Within HSE06 on r2SCAN+rVV10 geometries, Lu-doped polar orthorhombic Hf₀.₅Zr₀.₅O₂ (Pca2₁) with Lu on 6.25% of cation sites and charge-compensating vacancies on 1.56% of O sites (clamped to the polar phase's (111) plane at +2% biaxial strain, in its own lowest orientation, one quasi-random Hf15Zr15Lu2O63 cell) (remark: not checked against measurements) is found to have a calculated E_g (counting any defect levels) of 4.97 eV.